When gaseous RuF4 (10 Pa in 100 Pa of N2) is calculated with unimolecular rate theory on r2SCAN-D4//PBE0-D3(BJ) (remark: the same calculation in ωB97M-V missed its lab check on main-group rates), the upper-limit log10 k$_{tot}$ (k$_{tot}$ in s⁻¹), single-step unimolecular dissociation, all channels, 100 °C is -37.4, the upper-limit log10 k$_{tot}$ (k$_{tot}$ in s⁻¹), single-step unimolecular dissociation, all channels, 200 °C is -26.3, the upper-limit log10 k$_{tot}$ (k$_{tot}$ in s⁻¹), single-step unimolecular dissociation, all channels, 300 °C is -19.2 and the upper-limit log10 k$_{tot}$ (k$_{tot}$ in s⁻¹), single-step unimolecular dissociation, all channels, 400 °C is -14.3.